Computed values

| crystal | space group | system | functional | remark | result |
|---|---|---|---|---|---|
| 4H-SiC | - | pair made of a Ga atom occupying a Si lattice site and a Ga atom occupying a Si lattice site, energetically preferred configuration in each charge state | HSE06 | not checked against measurements | relaxation volume in charge state -1 with the Fermi level at the valence band maximum 8.9 Å³; relaxation volume in charge state -1 with the Fermi level at the conduction band minimum 8.5 Å³; biaxial strain coefficient of the formation energy ((001) plane, tensile strain positive) in charge state -1, Fermi energy at the valence-band maximum -156 meV/%; minimum ∂E_form/∂ε over orientations, uniaxial tension along [100] with lateral relaxation, charge state -1, Fermi level at E_v -95 meV/%; strain coefficient of the formation energy (tension positive) for uniaxial loading along [100] with free lateral relaxation, most positive over orientations, charge -1, Fermi level at E_V 5 meV/% |
| monoclinic HfO2 | P21/c | Mg on Hf's site next to Sc on Hf's site, in its lowest form at each charge | r2SCAN | the pair may not be bound; not checked against measurements | relaxation volume in charge state -3 with the Fermi level at the valence band maximum 4.9 Å³; relaxation volume in charge state -3 with the Fermi level at the conduction band minimum 2.3 Å³; biaxial strain coefficient of the formation energy ((001) plane, tensile strain positive) in charge state -3, Fermi energy at the valence-band maximum -95 meV/%; slope of defect formation energy vs. tensile strain, uniaxial stress along [100], charge -3, Fermi level at the valence band edge -139 meV/% |